{"formula": "wurtzite AlN", "case": "Mg_Al-S_N complex, charge +1, spin 1/2, about Cs symmetry, nucleus: Al with 4 N at 1.87 to 1.90 Å, 1.9 Å from the atom with the most spin, mean of 2 alike", "xc": "hybrid DFT (HSE06)", "remark": "the sign means little, as η is near 1", "²⁷Al quadrupolar coupling constant [MHz]": 4.34, "asymmetry parameter of the electric-field-gradient (EFG) tensor": 0.95}
{"formula": "alpha-Al₂O₃", "sg": "R3̄c", "case": "Zn_Al-Zr_Al complex, charge +1, spin 1/2, about C1 symmetry, nucleus: Al with 6 O at 1.82 to 2.00 Å, 1.86 Å from the atom with the most spin", "xc": "r2SCAN on HSE06 geometries", "²⁷Al quadrupolar coupling constant [MHz]": -2.88, "net unpaired spin inside the atomic Voronoi polyhedron [electrons]": -0.007}